Calculated properties

1. 2H-WSe2 in P63/mmc, Ga on W's site: r2SCAN+rVV10 with HSE06 band edges (remark: this method missed its lab check on levels) zero-phonon transition energy for electron capture by the q = 0 defect 0.92 eV, lattice relaxation energy for electron capture by the 0 charge state 0.08 eV, full width at half maximum of the emission band at 300 K for electron capture at charge 0 0.15 eV
2. alpha-germanium selenide, aluminum replacing germanium (AlGe): DD-RSH-CAM (remark: a charge may not be stable; this method missed its lab check on levels) ZPL (h⁺ capture at q = -1) 0.68 eV, relaxation energy for hole capture in charge state -1 0.39 eV, average phonon energy for hole capture in charge state -1 12 meV, lower bound on the HR factor for hole capture at charge -1 31.2, ΔE$_b$ (classical, nonradiative hole capture, q = -1) 0.05 eV